AlGaCuO4 (space group Cm) was studied in GGA-PBE (remark: doubtful), where its DOS within ~0.4 eV of E_F equals 0.368 states/eV per atom.

Within GGA-PBEsol, Al-site Hg in Cr3Si-type Mo3Al (1 in 8) is found to have a substitution energy E_sub of 2.30 eV.

Within GGA-PBE, the (0 0 1) surface plane of hübnerite (MnWO4) (5.0 Å film) is found to have an ionization potential (IP) of 5.65 eV.

the NbAs2(1 0 0) surface (space group C2/m) (16.4 Å film) was studied in LDA, where its electron work function equals 5.00 eV.

Within optB88-vdW, Se-site P in MgSe2 (space group P63/mmc) (1 in 16) is found to have a DOS within ~0.4 eV of E_F of 0.230 states/eV per atom.

Within GGA-PBE, CdHgS2 (space group R3m) (remark: doubtful: the gap is so narrow that the bands may be crossed or inverted) is found to have a theoretical minimum direct energy gap of 0.134 eV.

Within GGA-PBEsol, a free-standing 2D crystal of MoO3-II (2 layers) is found to have an electron affinity of 6.80 eV. When MoO3 (Pnma) is measured, the electron affinity is 6.4 eV.

The (010) surface of HfZrCN (space group P21/m) (9.7 Å film) was studied in GGA-PBEsol, where its E_surf equals 3.40 J/m².

Ta substituting for Zr in HfZrTiN3 (space group P3m1) (1 in 4) was studied in GGA-PBEsol, where its DOS within ~0.4 eV of E_F equals 0.340 states/eV per atom.

Within GGA-PBEsol, a (10-10) slab of Zn (about 12 Å thick) is found to have an electron work function of 4.39 eV.

Pt3Se4S2 (space group R3) was studied in PBE+D3(BJ), where its unit-cell edge length a equals 6.418 Å and its unit-cell parameter c equals 14.34 Å.

Within RPBE, BaSrHf2O6 (space group Fm-3m) is found to have a V/N of 14.8 A^3/atom.